Calculated properties

A free-standing 2D crystal of Bi2 Sb4 Se3 Te6 [Cm] (1-layer slab) was studied in rVV10 (remark: doubtful), where its ionisation energy equals 5.3 eV. Cu1 Ir1 O4(110) surface [I4₁md] (film thickness 4.4 Å) was studied in HISS, where its ionisation energy equals 8.4 eV. Cu2 S4 Si1 Sr1(100) surface [I4̄2m] (film thickness 12.3 Å) was studied in HSE06 hybrid DFT, where its ionisation energy equals 5.6 eV. Within HISS, As1 B2 P1(110) surface [I4̄2d] (film thickness 9.8 Å) is found to have an ionisation energy of 6.2 eV. C1 F2 N2 Sr2(112̄0) surface [P3̄m1] (film thickness 10.0 Å) was studied in HISS, where its ionisation energy equals 5.0 eV. A free-standing 2D crystal of As1 P1 [C2/m] (3-layer-thick film) was studied in HSE06+D3(BJ), where its ionisation energy equals 5.2 eV. Within HSE06+D3, a free-standing 2D crystal of CoC₄N₂H₈O₄ [C2/m] (1-layer slab) is found to have an ionisation energy of 6.5 eV. Within TASK, a free-standing 2D crystal of H1 Te2 V1 [R3m] (3-layer-thick film) is found to have an ionisation energy of 4.9 eV. The (110) surface of Sr2GeO4 [P21/m] (7.9 Å film) was studied in HSE06 hybrid DFT, where its ionisation energy equals 5.0 eV. Within SCAN+rVV10, Rb2 Sn1 Sr1 Te4(001) surface [I4̄2m] (film thickness 19.9 Å) is found to have an ionisation energy of 5.4 eV. Within HSE06 hybrid DFT, the (110) face of PbHfO₃ (lead hafnate) [C2/m] (film thickness 14.9 Å) is found to have an ionisation energy of 5.5 eV. Within HSE06 hybrid DFT, Au2 S4 Sn1 Sr1(010) surface [I222] (film thickness 19.0 Å) is found to have an ionisation energy of 6.0 eV.